First-principles data

NaGeAs (R3m, no. 160) by optB88-vdW → volume 24 Å3/atom
MgZnTe2 (Pmc21) by PBEsol → minimum optical phonon frequency ω$_{min}$ at the Γ point (imaginary modes negative) 35.93 1/cm, κ$_{l}$,avg (300 K) 7.613 W/mK, average κ$_{L}$ at 300 K (isotopically pure) 7.832 W/mK
Mg$_{4}$ScAg (P4/mmm, no. 123) by AM05 (remark: without LO-TO splitting) → maximum zone-center phonon frequency (no LO-TO splitting) 253 1/cm
Cu$_{3}$In$_{2}$RhO$_{6}$ (C2/m, no. 12) by PBEsol → polycrystalline longitudinal sound velocity 5.497 km/s, transverse elastic wave velocity in the polycrystal 2.427 km/s, elastic-constant Debye temperature T$_{D}$ 347.2 K
Sn$_{2}$TaSe$_{4}$Te$_{2}$ (C2/m, no. 12) by rVV10 → minimum optical phonon frequency ω$_{min}$ at the Γ point (imaginary modes negative) -76.69 1/cm
SrPt$_{2}$Ag$_{3}$ (P6/mmm, no. 191) by PBEsol → resistivity–mean free path product in the basal plane 17.43 10⁻¹⁶ Ω m², ρ$_{0}$ × λ (∥ c) 10.44 10⁻¹⁶ Ω m², Voigt-Reuss-Hill Poisson ratio ν$_{VRH}$ 0.323, polycrystalline longitudinal sound velocity 3.905 km/s, transverse elastic wave velocity in the polycrystal 1.998 km/s, elastic-constant Debye temperature T$_{D}$ 247.1 K
Y$_{2}$LiSi$_{2}$ (P4/mbm, no. 127) by r2SCAN+rVV10 → volume 21 Å3/atom
Ca$_{2}$N$_{2}$F (C2/c, no. 15), (001) plane strained biaxially by -2% by PET-OMat-S (machine-learned potential) → minimum optical phonon frequency ω$_{min}$ at the Γ point (imaginary modes negative) 124.1 1/cm
IrSbP (P2$_{1}$/c, no. 14), (001) plane strained biaxially by -3% by PBEsol → theoretical E$_{g}$^dir 0.982 eV
Mo$_{2}$CrS$_{2}$Se$_{4}$ (P3m1, no. 156), (0001) plane strained biaxially by -3% by HSEsol (remark: not the ground state; doubtful) → theoretical E$_{g}$^dir 0.167 eV
NbPt (Pmma), +0.8% uniaxial strain along [001] by PBEsol+DMFT → maximum long-time d-shell magnetic moment in the paramagnetic phase 0.179 μ_B, maximum equal-time d-shell moment 1.744 μ_B, mass enhancement factor 1.126
BaAuMg$_{2}$Si (I4mm, no. 107) by r²SCAN → bulk resistivity at room temperature 19 micro-ohm cm